First-principles data

Q: What does PBEsol ΔSCF on r2SCAN+rVV10 geometries give for a Pt atom (bonded to 4 C, and to Si of the surface) of intact adsorbed Pt(MeCp)Me3 on Si(100)-p(2×2) (clean, buckled dimers) (0.85 nm⁻² coverage) (remark: not checked against measurements; partly dissociated, with a bond stretched by over 18%; at best metastable, as a reacted form is lower; less sure, as electrons probably drifted into a level that the hole pulls down; less sure for a transition metal in a compound)?
A: The core-level Pt 4f7/2 binding-energy shift (relative to Pt bonded to 8 C in gaseous Pt(MeCp)Me3) is -0.55 eV.

Task: estimate the PBEsol ΔSCF on HSE06 geometries result for an Al atom (bonded to 4 O at 1.70 to 1.85 Å; 4.4 Å from the defect's centre; 1.2 Å into the amorphous Al2O3 from the interface) at interstitial H (charge +1; 0.4 Å into the amorphous Al2O3 from the interface) in a stack of a-Al2O3 on a-SiO2 (remark: atoms' shifts narrowly missed their lab check; one small model of the interface; the frozen core made Al's shifts 12% off in test molecules).
Answer: XPS binding-energy shift of Al 2p from the same atom's defect-free value 0.39 eV, initial-state contribution to the Al 2p core-level shift relative to the same atom without the defect 0.40 eV and final-state relaxation contribution to the Al 2p BE shift vs. the same atom with no defect -0.01 eV

Task: estimate the rev-vdW-DF2 result for the dissociation step *CCHCHC(C)C → *CCHCHCC + *C on the (211) facet of Ir (remark: not checked against measurements).
Answer: reaction energy at infinite separation of the adsorbed species -0.13 eV

Q: What does HSE06 ΔSCF on r2SCAN geometries give for an In atom (with a share of the trapped electrons; neighbours O at 2.15, 2.16, 2.23, 2.27 and 2.30 Å; nearest metal In at 2.96 Å; 4.3 Å from the defect) at interstitial H (charge -1; as a hydroxyl; nearest metals In at 2.7 Å, In at 2.8 Å, In at 2.8 Å, Ga at 2.9 Å and Zn at 3.3 Å) in amorphous In-Ga-Zn oxide (In:Ga:Zn = 3:1:2) (remark: not checked against measurements; a learned potential made the glass; it may ionize in a larger cell; metals trap two of the electrons, and in HSE06 such forms are almost never as stable as charge +1; without the cell's charged background, about 0.2 eV higher per unit of positive charge)?
A: The In 3d core-level binding energy shift relative to the In average in the defect-free film is -1.01 eV.

Q: What does r2SCAN+rVV10 give for a slab model of the monoclinic HfO2 (-111) surface (P21/c, free-standing, 6 cation layers) (clean surfaces, 2 Nd substituting for Hf and 1 O vacancy per 44 Å² cell, dopants in the subsurface (second) cation layer) (remark: not checked against measurements; the k-mesh can miss a band edge; 4f levels left out)?
A: The ionization potential (IP) at the face nearest the dopants is 6.34 eV, the ionization energy (IE) on the side opposite the dopants is 6.26 eV, the electron affinity (EA) at the face closest to the dopants is 2.68 eV, the electron affinity of the far surface is 2.59 eV and the theoretical band gap Eg (counting any surface states) is 3.66 eV.

Task: estimate the r2SCAN result for an In atom (neighbours O at 2.03, 2.16, 2.16, 2.16 and 2.20 Å; nearest metal In at 2.98 Å; 2.66 Å from the defect) at an O vacancy (charge +1; the missing O was bonded to 3 In; nearest metals In at 1.9 Å, In at 2.1 Å, In at 2.7 Å, Zn at 3.2 Å and In at 3.6 Å) in amorphous mixed oxide of indium, gallium and zinc in the atomic proportions 3:1:1 (remark: not checked against measurements; a learned potential made the glass; this method's Ga and In couplings were 30 to 70% too small in two measured radicals; the isotropic part lacks core polarization; this form is never the stable one in HSE06).
Answer: ¹¹⁵In isotropic hyperfine coupling constant -17.1 MHz, principal ¹¹⁵In hyperfine coupling constant of least magnitude -16.4 MHz, principal value of A(¹¹⁵In) with the second-largest magnitude -17.1 MHz and principal hyperfine parameter Aii of ¹¹⁵In (largest in magnitude) -17.9 MHz

Q: What does HSE06 ΔSCF on r2SCAN+rVV10 geometries give for a surface O atom (bonded to H and 2 Hf; 0.1 Å above the adsorbate-free surface's top heavy atom) beside reacted acetic acid (split into C2H3O2 (on Hf) and H (on O)) on bare monoclinic HfO2(-111) (coverage 0.76 per nm²) (remark: its lab check passed, but had no case like this; other products may be lower)?
A: The EB(O 1s) (adsorbate-free surface E_vac = 0, calibrated to one experimental line) is 537.24 eV and the binding energy offset of the oxygen 1s photoemission peak from the substrate's own peak is 1.75 eV.

Q: What does rev-vdW-DF2 give for a stack of MoS2, WS2 and WS2 (bottom to top) in AbA CaC BcB stacking (registry given bottom first, anions in caps, strained to a shared lattice constant a) (remark: not checked against measurements)?
A: The valence band edge referenced to the upper vacuum level is -5.386 eV and the conduction band edge with respect to the vacuum level above the slab is -4.277 eV.

Task: estimate the scalar-relativistic PBE0 result for the B–Si pair (neutral atoms, isolated) (ΔE = E_pair − ΣE_atom, lowest electronic state identified) (remark: not checked against measurements).
Answer: pair potential V(r) at r = 1.3 Å 4.176 eV, pair potential V(r) at r = 1.4 Å 1.177 eV, pair potential V(r) at r = 1.5 Å -0.828 eV and pair potential V(r) at r = 1.6 Å -2.250 eV

Task: estimate the PBE0-D3(BJ)/SMD//B3LYP-D4 result for the reaction CH3C(O)OOH + GeF2(GeH3)2 → CH3COOH + GeF2(GeH3)(OGeH3) in aqueous solution (1 M undissociated species in pure water, implicit solvent only) (remark: checked against only a few measurements).
Answer: ΔG of reaction (25 °C) -360.0 kJ mol⁻¹

Task: estimate the r2SCAN result for a N_O-F_i pair in alpha-quartz SiO2 (charge 0, atom: Si with 3 O at 1.61 Å and 1 N at 1.71 Å, 1.7 Å from the defect).
Answer: ground-state Bader charge of Si 3.20 e and shift in the QTAIM atomic charge of Si from its value in the defect-free crystal -0.03 e

Task: estimate the optB88-vdW on rev-vdW-DF2 geometries result for an ordered monolayer of the phosphonic acid C6H6F9O3P (R-PO(OH)2 → RPO3H* + ½ H2, R = 1H,1H,2H,2H-perfluorohexyl) on bare Mo(110) substrate (surface density 2.38 molecules per nm², 1 in each cell) (remark: not checked against measurements; noisy by about 0.05 eV).
Answer: WF of the uncoated surface 4.85 eV